Within r²SCAN, the C_i-O_i defect pair in RuAl in Pm$\bar{3}$m, no. 221 (CsCl structure type, 108 lattice sites, pair separation 3.07 Å, no common host nearest neighbours, C with 2 Al and 4 Ru nearest neighbours, O with 2 Al and 2 Ru) (remark: not checked against measurements) is found to have a binding energy (positive for attraction) of -0.276 eV.